DFT results

[r²SCAN+rVV10] OH-covered m-HfO2(-111) (terminal hydroxyls: 2.3 nm⁻², bridging hydroxyls: 2.3 nm⁻²), reaction MoOCl4 → MoOCl3* + Cl*, 1.31 nm² surface unit cell (remark: other bonds change too): Bader charge of the reacting Hf atom at the transition state = 2.71 e, Bader charge of the reacting O atom at the transition state = -1.13 e, Bader charge of the reacting Mo atom at the transition state = 2.49 e, Bader charge of the reacting Cl atom at the transition state = -0.64 e